Simulation summary

DFT (r2SCAN) gives Zr2AsSe (space group P4/mmm) a formation energy of -1.22 eV per atom.